DFT results

At the r2SCAN+rVV10 level, cubic HfO₂(110) (distorted by relaxation)/cubic TiN(100) (remark: it rests on a soft mode; an idealized interface; this method failed its lab check) shows an inverse interfacial capacitance density in the static limit of 2.1 m²/F and a ΔEOT in the static (relaxed-ion) limit of 0.7 angstrom.
According to r2SCAN+rVV10, the Pd(001)/HfSiO₄(100) interface has an equilibrium interfacial distance d_0 of 1.80 angstrom.
According to HSE06 + spin-orbit coupling, the interface of GaAs₁₋ₓPₓ (x = 0.5625) with In₀.₅₆₂₅Al₀.₄₃₇₅As₀.₁₈₇₅P₀.₈₁₂₅ on a (001) GaAs substrate has a CBM of In₀.₅₆₂₅Al₀.₄₃₇₅As₀.₁₈₇₅P₀.₈₁₂₅ relative to GaAs₀.₄₃₇₅P₀.₅₆₂₅ of 0.013 eV, a VBM of GaAs₀.₄₃₇₅P₀.₅₆₂₅ relative to In₀.₅₆₂₅Al₀.₄₃₇₅As₀.₁₈₇₅P₀.₈₁₂₅ of 0.366 eV, a theoretical band gap of GaAs₀.₄₃₇₅P₀.₅₆₂₅ of 1.711 eV and a theoretical band gap of In₀.₅₆₂₅Al₀.₄₃₇₅As₀.₁₈₇₅P₀.₈₁₂₅ of 2.090 eV.
According to HSE, the tetragonal AgInS₂(101)/tetragonal CdSnP₂(101) interface, fit 2 (remark: this method missed its lab check) has a VBM of AgInS₂ relative to CdSnP₂ of -0.49 eV and a CBM of AgInS₂ relative to CdSnP₂ of -0.24 eV.